According to r2SCAN, In_i in amorphous Zr$_{41}$Si$_{11}$N$_{48}$ (relaxed from the largest voids, site-averaged) (remark: a learned potential made the glass) has a net atomic charge of In from Bader analysis, saddle point of the easiest hop of -0.04 e, a Bader atomic volume of In at the saddle point of the lowest-barrier jump of 24.2 Å3, a magnetic moment on In at the transition state for the lowest-energy-barrier hop of 0 Bohr magnetons and a minimum In–neighbour separation at the saddle point of the most facile hop of 2.37 Å.
According to r2SCAN, an O atom (bonded to 1 Ga and 2 Zn; to 1 Ga and 3 Zn without the defect; 3.21 Å from the defect) at interstitial H (charge -1; as H on metal; nearest metals Zn at 1.6 Å, Zn at 1.8 Å, Ga at 2.5 Å, Zn at 3.1 Å and Zn at 3.3 Å) in amorphous In-Ga-Zn oxide (In:Ga:Zn = 1:3:6) (remark: not checked against measurements; a learned potential made the glass; usually not the lowest form at this charge; without the cell's charged background, about 0.2 eV higher per unit of positive charge; with the core hole its sign may differ) has an initial-state oxygen 1s core-electron binding energy minus its mean value in the film without defects of -0.58 eV and an O 1s binding energy shift without final-state effects, relative to the same atom in the absence of the defect of -0.30 eV.
According to r²SCAN with HSE06 band edges, a W substitutional on Hf in baddeleyite-type HfO$_2$ (dopant-favourable growth limit, (Δμ_W, Δμ_Hf) = (0, -5.11) eV with respect to the elements) (remark: not checked against measurements) has a formation energy (charge -4, Fermi level at VBM) of 21.92 eV.
According to r²SCAN ΔSCF on r²SCAN+rVV10 geometries, a C atom (bonded to 3 H and Si; C-Si 1.87 Å) of intact adsorbed SiMe3(NMe2) on bare Si(111), with adatoms and rest atoms (2×2) (coverage 0.65 per nm²) (remark: not checked against measurements; the real surface's full reconstruction is left out) has a core-level C 1s binding-energy shift (relative to C bonded to 3 H and Si in gaseous SiMe3(NMe2), 1.88 Å from its heavy neighbour) of 0.96 eV, an initial-state part of the C 1s shift (relative to C bonded to 3 H and Si in gaseous SiMe3(NMe2), 1.88 Å from its heavy neighbour) of 2.07 eV and a final-state (screening) part of the C 1s shift (relative to C bonded to 3 H and Si in gaseous SiMe3(NMe2), 1.88 Å from its heavy neighbour) of -1.11 eV.
At the optB88-vdW//rev-vdW-DF2 level, the reaction HI* → H* + I* on Rh(111) precovered with 1.9 (Cp) per nm² (1.57 nm² cell) (remark: not checked against measurements) shows a reaction energy E$_{rxn}$, non-interacting separate adsorbates of -1.99 eV.
According to optB86b-vdW on r²SCAN geometries, Mg migration by the interstitial mechanism in VN [P-6m2] (remark: not checked against measurements) has a migration energy along [001] of 1.48 eV, a barrier to long-range 3D migration of 1.57 eV and a formation energy of the highest transition state for Mg migration, referenced to bulk Mg of 11.54 eV.
According to r²SCAN with semicore states, an O atom (bonded to 3 In at 2.05 to 2.10 Å) in a-In-Zn-O (cation ratio In:Zn = 5:1) (undefected host, quenched structure no. 7) (remark: such values missed their lab check; a learned potential made the glass) has a ¹⁷O quadrupole coupling constant (C_Q) of 4.57 MHz.
At the r²SCAN ΔSCF on r²SCAN+rVV10 geometries level, a Cl atom (bonded to Ti; one of 4 alike) of intact adsorbed TiCl4 on AlN(10-10), with one NH2 on each top Al and one H on each top N (coverage 1.08 per nm²) (remark: its lab check passed, but had no case like this) shows a Cl 2p3/2 binding energy (referenced to the vacuum level of the adsorbate-free surface, calibrated to one measured line) of 202.36 eV.
At the PBEsol ΔSCF on r²SCAN+rVV10 geometries level, a surface Ga atom (bonded to 4 O; 0.7 Å below the adsorbate-free surface's top heavy atom) beside reacted H2S (split into SH (on Ga) and H (on O)) on pristine (010) facet of β-phase Ga$_2$O$_3$ (adsorbed at a surface density of 0.73 × 10¹⁴ per cm²) (remark: its lab check passed, but had no case like this; the surface is metastable, as it has a lower form; other products may be lower) shows a ΔBE(Ga 2p3/2) vs. the substrate peak of 0.94 eV.
According to HISS, an O vacancy with 2 La in place of 2 Hf beside it near the interface of orthorhombic HfO2(100) on amorphous SiO2 (0.7 Å into the orthorhombic HfO2 from interface 1) (remark: one site in one model; shallow levels aren't counted; includes a wider rearrangement of the stack) has a stable charge state (E$_F$ at VBM of orthorhombic HfO$_2$) of 0.00 e and a lowest-formation-energy charge state at the CBM of orthorhombic HfO$_2$ of -2 e.
According to rev-vdW-DF2, the band of the bend of OH bonded to Si (mixed with the rock of CH3 bonded to N; antisymmetric N-C stretch of CH3 bonded to N; the higher in wavenumber of 2 such; one mode per cell) at the reacting site after the step O-SiMe3* + ZrCp(NMe2)3 → O-Zr(C5H5)(NMe2)2* + SiMe3(NMe2) (earlier: SiMe3(NMe2) binds at O-H and loses NMe2 as HNMe2) on α-cristobalite SiO$_2$(101) surface with 4.9 single silanol groups per nm² (computational cell 1.6 nm² in area) (remark: such values missed their lab check in r2SCAN+rVV10; the product may have lower forms) has a harm. freq. of 1182 cm^-1.
At the rev-vdW-DF2 level, the step CHCHCCHCCHCH* → CHCHCCHC* + C$_2$H$_2$* on the (001) surface of η2-CuAl (b < c < a) with Al/Cu termination (remark: not checked against measurements) shows a reaction energy E$_{rxn}$, non-interacting separate adsorbates of 1.09 eV.
At the ωB97M-V/C-PCM//B3LYP-D4 level, the forward reaction of the aqueous equilibrium Si(NH2)3(NHSi(OH)3) + H2O ⇌ Si(NH2)4 + Si(OH)4 (undissociated molecules at 1 mol/L in pure water, no explicit solvent) (remark: checked against only a few measurements) shows a reaction free energy at 25 °C of -38.9 kJ mol⁻¹.
According to HSE06 on r²SCAN geometries, an O atom (bonded to 2 In and 1 Ga; 2.42 Å from the defect) at an O vacancy with two H 3.6 and 3.9 Å away (charge +2; as one H on metal and a hydroxyl; the missing O was bonded to 1 In and 3 Zn; the metals nearest to the vacant site are Zn at 1.7 Å, Zn at 2.2 Å, Zn at 2.2 Å, In at 2.5 Å and Zn at 3.0 Å) in amorphous In-Ga-Zn-O (In:Ga:Zn = 2:1:3) (remark: such values missed their lab check; a learned potential made the glass) has a ¹⁷O quadrupole coupling constant (C_Q) of 5.14 MHz.
According to HSE06 on r²SCAN geometries, an In atom (with a share of the trapped electrons; neighbours O at 2.09, 2.23, 2.31 and 2.42 Å; nearest metal Zn at 2.79 Å; 1.69 Å from the defect) at an O vacancy with one H 2.7 Å away (charge -1; as H on metal; the missing O was bonded to 2 In and 1 Zn; the metals nearest to the vacant site are Zn at 1.7 Å, In at 1.7 Å, In at 2.3 Å, Zn at 3.2 Å and In at 3.3 Å) in low-density amorphous InGaZnO$_4$ (5.53 g/cm³) (remark: such values missed their lab check, which had only other elements; a learned potential made the glass; metals trap two of the electrons, and in HSE06 such forms are almost never as stable as charge +1) has a ¹¹⁵In quadrupolar coupling constant C_Q of -249 MHz and an EFG tensor asymmetry of 0.58.
At the HSE06 (partly with r²SCAN force constants) + T-matrix and Boltzmann transport level, an As substitutional on In in zinc-blende InP (charge state +1, 1 unpaired electron, free-carrier scattering neglected, defect concentration 1 × 10²⁰ cm⁻³) (remark: the same calculation in r2SCAN missed its lab check on dopants that give free carriers; the defect's scattering is probably a little low; leaves out scattering by the defect's spin or reorientation; from a small supercell, whose images affect the defect strongly) shows a loss of lattice thermal conductivity (LTC) at 300 K of 72 % and an additional thermal resistivity at 300 K of 35 m K/kW.
At the TASK on r²SCAN geometries level, ZnO (space group P6_3mc) doped with 5.9×10²⁰ cm⁻³ of Sc replacing 1.39% of the Zn atoms (periodic dopants in charge state q = 0, undoped lattice parameters from r2SCAN, w/o SOC) (remark: the same calculation in HSE06 missed its lab check) shows a computed shift in bandgap energy from the undoped to the doped crystal (host-like band edges) of 0.012 eV.
At the binary-encounter-Bethe (BEB) theory on G0W0 levels//ωB97X-D3(BJ) level, gaseous WFCl (name: chlorofluorotungsten) (remark: not checked against measurements; a ground state's spin is unsure) shows a maximum total electron ionization cross section σ$_{max}$ of 10.0 Å² and an electron energy at the ionization cross section maximum of 72 eV.
At the rev-vdW-DF2 level, the reaction 5 TiCpCl3(g) + 27/2 Si2Cl6(g) + 5/2 H2(g) → Ti5Si3(s) + 24 SiCl4(g) + 5 CpH(g) (remark: this method missed its lab check, putting depositions too far uphill) shows a ZPE-uncorrected reaction energy (electronic energies only) of 5.80 eV, a reaction free energy at 200 °C with each gas at 1 bar of 1.43 eV, a reaction free energy at 300 °C with each gas at 1 bar of 0.61 eV and a reaction free energy at 400 °C with each gas at 1 bar of -0.17 eV.
At the HSE06 level, a silicon monovacancy near the interface of HfSiO$_4$ with the (001) face of silicon (0.4 Å into the Si from interface 1, the upper (001) face of Si against HfSiO4, at a site bonded to 2 O + 2 Si) (remark: one site in one model; one charge is only metastable; includes a wider rearrangement of the stack; not converged with the cell's size; this method missed its lab check) shows a 0/-1 trap level above the silicon valence band edge of 1.55 eV, a CTL (0/-1) depth below the Si CBM of -0.43 eV, an E$_t$ − E$_v$ (0/-1), a-HfSiO$_4$ of 4.31 eV, a depth of the (0/-1) defect level below the conduction band edge of amorphous HfSiO$_4$ of 1.59 eV, a 0/-2 trap level above the silicon valence band edge of 1.21 eV and a CTL (0/-2) depth below the Si CBM of -0.08 eV.
At the r²SCAN ΔSCF on r²SCAN+rVV10 geometries level, a surface Ge atom (bonded to 3 Ge, and to Ti of the adsorbate; 0.3 Å below the adsorbate-free surface's top heavy atom) beside intact adsorbed Ti(NMe2)4 on bare Ge(100) in the p(2×2) buckled-dimer reconstruction (adsorbed at a surface density of 0.78 × 10¹⁴ per cm²) (remark: its lab check passed, but had no case like this; a 3p hole stands in for the 3d one) shows a Ge 3d5/2 binding energy (referenced to the vacuum level of the adsorbate-free surface, calibrated to one measured line) of 33.22 eV, a ΔBE(Ge 3d5/2) vs. the substrate peak of -0.58 eV, an initial-state component of the Ge 3d5/2 binding energy shift with respect to the substrate line of -0.53 eV and a final-state term of ΔE$_B$(Ge 3d5/2) relative to the substrate peak of -0.05 eV.
At the RPBE//rev-vdW-DF2 level, cyclo[C(CHCH3)CHCHCHCH] adsorbed on Al-terminated NiAl(100) (remark: the same calculation in rev-vdW-DF2 missed its lab check on binding energies) shows a ΔG of adsorption at 200 °C and a pressure of 10 Pa, harmonic adsorbate model of -0.52 eV, a ΔG of adsorption at 300 °C and a pressure of 10 Pa, harmonic adsorbate model of -0.23 eV and a ΔG of adsorption at 400 °C and a pressure of 10 Pa, harmonic adsorbate model of 0.07 eV.
According to r²SCAN+rVV10, a C atom (bonded to H and 2 C; one of 2 alike) of intact adsorbed (1,5-cyclooctadiene)(ethylcyclopentadienyl)iridium on clean Ir(111) surface (adsorbed at a surface density of 0.63 × 10¹⁴ per cm²) (remark: partly dissociated, with a bond stretched by over 18%) has a C-H bond distance of 1.08 Å, a shortest C–C bond length of 1.37 Å, a maximum C–C bond length of 1.43 Å and a vertical offset Δz from the highest non-H atom of the pre-adsorption surface of 5.2 Å.
At the HSE06 on r²SCAN+rVV10 geometries level, AlN (wurtzite), In content 12.5% and Gd content 12.5% of cation sites (zero stress, one Al$_{36}$In$_6$Gd$_6$N$_{48}$ SQS supercell, coherent switching path through the planar layered-hexagonal structure) (remark: not checked against measurements) shows a ΔE$_{sw}$ (switching barrier) of 272.3 meV per formula unit.